| crystal | system | method | remark | result |
|---|---|---|---|---|
| N-site-doped GaN (P63mc, [O]/([O]+[N]) = 6.25%, N_O = 2.7×10²¹ cm⁻³) | periodic array of neutral dopants, at the undoped r2SCAN lattice, no spin-orbit coupling | TASK on r²SCAN geometries | not checked against measurements | number of conduction electrons per impurity atom 1 |
| gaseous MgMeCl⁻ | doublet, anion of: chloro(methyl)magnesium | ωB97X-D3(BJ) | - | zero-point vibrational energy (ZPVE) 0.936 eV; lowest harmonic vibrational wavenumber 29 cm⁻¹; highest harmonic frequency ω_max 3082 cm⁻¹ |